Computed values

Q: What does SevenNet-l3i5 (machine-learned potential) give for Pb2TiTaO6 [P4/mmm] (+1% uniaxial strain along [100])?
A: The strain energy is 1.003 meV atom⁻¹ and the uniaxial normal stress (compression negative) is 2.395 GPa.

Task: estimate the DFT-PBE result for Cu2NCl [P-4m2].
Answer: a-axis lattice constant 3.150 angstrom, lattice parameter c 6.084 angstrom, D_calc 4.855 g/cm3 and average nearest-neighbor distance ⟨d_NN⟩ 2.070 angstrom

Task: estimate the PBE+D3(BJ) result for Se (selenium) [P3121] (+1.5% biaxial strain in the (0001) plane).
Answer: a-axis lattice constant 4.122 angstrom, lattice parameter c 5.093 angstrom, D_calc 5.249 g/cm3, average nearest-neighbor distance ⟨d_NN⟩ 2.437 angstrom, distance from selenium to the closest atom in its first coordination shell 2.437 angstrom and first-shell Se bond distance (max.) 2.437 angstrom
When unstrained Se (gray, hexagonal, P3121) is measured, a = 4.364, c = 4.959 Å. When unstrained Se (α, blue, hexagonal, P3121) is measured, the density is 4.79 g/cm³ (293 K).

Task: estimate the hybrid DFT (HSE06) result for SnGe2Se3 [C2/m] (+2.25% biaxial strain in the (010) plane) (remark: doubtful: it includes the strain energy of another functional's geometry).
Answer: strain energy 9.072 meV atom⁻¹

Task: estimate the DFT-PBEsol result for Co6ZrSiGe5 [P6mm] (+1.5% biaxial strain in the (0001) plane).
Answer: strain energy 6.102 meV atom⁻¹ and average in-plane stress (tensile positive) 5.161 GPa

Task: estimate the PBE+U result for NiO (nickel oxide) [R-3m] (-1.5% uniaxial strain along [11-20]).
Answer: net spin moment 0.00 μ_B/atom

Task: estimate the DFT (r2SCAN) result for Cd2Zn3S3Se2 [R3m] (-1.5% uniaxial strain along [0001]).
Answer: a-axis lattice constant 4.037 angstrom, lattice parameter c 48.86 angstrom, D_calc 4.877 g/cm3, average nearest-neighbor distance ⟨d_NN⟩ 2.383 angstrom, distance from cadmium to the closest atom in its first coordination shell 2.508 angstrom and first-shell Cd bond distance (max.) 2.628 angstrom

Task: estimate the MACE-MPA-0 (machine-learned potential) result for the zirconium titanium tungsten nitride ZrTiWN3 [P3m1].
Answer: elastic stiffness constant C44 122.9 GPa